Simulation summary

At the N12-SX level, trigonal BaMgAg2As2O8 (P-3) (in the unit cell of BaMgAg2V2O8) shows a calculated smallest direct gap of 3.922 eV.